crystal; case; method; remark; result
the reaction H2O* → OH* + H* on Mo(110) precovered with 15.2 O per nm²; 1.12 nm² cell; harmonic transition-state theory on rev-vdW-DF2; "this method missed its lab check on clean surfaces' barriers; the barrier may be too high, as the path starts above the reactants' lowest state; the surface itself rearranges; the layer rearranges into a higher form than its reference, and a lower one may exist"; log10 γ (reaction probability per gas-phase collision with the surface, no blocking by the layer, 300 °C) -30.4
a regular O atom near the interface of amorphous HfO2 on amorphous InGa3Zn2O8; 0.2 Å into the amorphous HfO2 from interface 1, total charge +1, reaction: O-H → H on another O, sought towards the channel's middle; r2SCAN + harmonic transition-state theory; "one path at one site in one model; only H's modes are counted; no tunnelling; not checked against measurements"; "H/D KIE for the forward step at 125 °C 3.5; H/D KIE for the forward step at 400 °C 2.2"